Calculated properties

When KO (Cmce) (-1.5% uniaxial strain along [100]) is calculated with DFT-PBEsol (remark: doubtful), the hole mass (harmonic mean over directions) is 4.805 m_e.
We ran DFT-r2SCAN on rhombohedral PtMnTe (R3m) (-1.5% axial strain in the [1-100] direction) and found that its volume is 20.9 Å³/atom.
When α-Pt2Si (+1% axial strain in the [110] direction) is calculated with DFT (LDA), the density of states within about 0.2 eV of the Fermi level is 0.270 states/eV per atom and the mean Fermi velocity is 9.817 10⁵ m/s.
We ran DFT-r2SCAN on hexagonal V2CSb (P63/mmc) (+4.5% (0001) biaxial strain) and found that its volume is 14.2 Å³/atom.
We ran mBJ on rhombohedral CdZnCsBO3Cl2 (R3) and found that its calculated smallest direct gap is 5.992 eV.
When Si3C2Ge (C222) (at 6 GPa) is calculated with DFT (LDA), the density of states within about 0.4 eV of the Fermi level is 0.108 states/eV per atom.
We ran DFT-HSE06 on Ba2CdAs2 (Ibam) (on the lattice of Ba2MgAs2) and found that its calculated smallest direct gap is 1.487 eV.
When trigonal Ga2Ir2ScSr (P-3m1) is calculated with DFT-HSE06, the lowest optical phonon at the zone centre (negative if imaginary) is 86.45 cm⁻¹.
We ran DD-RSH-CAM on scheelite WSrO4 (I41/a) and found that its calculated band gap is 7.78 eV.
When Ba5BiPO2 (Cm) is calculated with DFT-HSE06, the calculated smallest direct gap is 1.758 eV.
When tetragonal InAu2Pu2 (P4/mbm) is calculated with DFT-HSE06 (remark: not the ground state), the density of states within about 0.2 eV of the Fermi level is 0.485 states/eV per atom, the spin polarisation near the Fermi level is 7.01 % and the largest spin moment on one atom is 4.873 μB.
When orthorhombic InSb (Cmcm) (4 GPa) is calculated with DFT-HSE06, the density of states within about 0.4 eV of the Fermi level is 0.277 states/eV per atom.
We ran rev-vdW-DF2 on monoclinic SnTa2ZrSe8 (P2/m) (-2% axial strain in the [010] direction) and found that its volume is 24.2 Å³/atom.
We ran DFT-r2SCAN on chalcopyrite MgGeAs2 and found that its calculated band gap is 1.19 eV.
We ran DD-PBE0 on trigonal LaGeNbO6 (P-31c) and found that its calculated smallest direct gap is 5.374 eV.
When Mo3Au2 (I4/mmm) is calculated with PBEsol+DMFT, the largest lasting moment of a d shell in the paramagnet is 0.120 μB, the largest instantaneous moment of a d shell is 1.787 μB and the mass enhancement of the quasiparticles is 1.115.